Calculated properties

NaBaSF (P4/nmm) was studied in PET-MAD-S 1.6 (machine-learned potential), where its elastic stiffness constant C44 equals 23.28 GPa, its Poisson's ratio (Voigt–Reuss–Hill average) equals 0.268, its polycrystalline P-wave velocity equals 4.336 km s⁻¹, its transverse wave speed c_T in a polycrystalline solid equals 2.441 km s⁻¹ and its elastic Debye temperature θ_D equals 285.9 K. Al₃Ga₂O₈ (#12) was studied in SevenNet-0 (machine-learned potential) (remark: without LO-TO splitting), where its ω_max(Γ) equals 713 cm-1. SnInCu₁₀ (#12) ((010)-plane biaxial strain: -2.4%) was studied in PBEsol (remark: doubtful), where its density of states N(E) averaged over approximately E_F ± 0.4 eV equals 0.276 states/eV per atom. SnHfCd₂O₆ (#146) (biaxially strained by +3% in the (0001) plane, cell otherwise fixed) was studied in TM, where its ΔE vs. the undeformed cell equals 29.71 meV/atom and its mean in-plane stress σ_∥ (positive = tensile) equals 12.29 GPa. Mg6Pd2Al (P-3m1) was studied in HSE06, where its calculated band gap equals 0.0 eV. Within PBEsol, ordered GaP₀.₄As₀.₄Sb₀.₂ (#119) (remark: without LO-TO splitting) is found to have an ω_max(Γ) of 345 cm-1. Within r2SCAN, Cu₃Co₂Ti₃ (#189) is found to have a lowest ω_opt(Γ) (< 0 if imaginary) of 114.3 cm-1. Within PET-OMat-S (machine-learned potential), Co₂BaSbAs (#107) (remark: without LO-TO splitting) is found to have an ω_max(Γ) of 275 cm-1. ordered Sr₀.₅Ca₀.₅PdSi (#99) was studied in vdW-DF-C09, where its mean atomic volume equals 21 Å3/atom. Ga₃RhIr₂Mg₃ (#189) was studied in r2SCAN, where its formation energy from the elements equals -0.5 eV atom⁻¹. NbTaBaO₆ (#8) was studied in r2SCAN, where its average Ba-site bond length (6 nearest neighbors) equals 2.669 angstrom. moissanite-6H (silicon carbide) ((0001)-plane biaxial strain: +1.6%) was studied in WC, where its ΔE vs. the undeformed cell equals 9.379 meV/atom and its mean in-plane stress σ_∥ (positive = tensile) equals 8.916 GPa.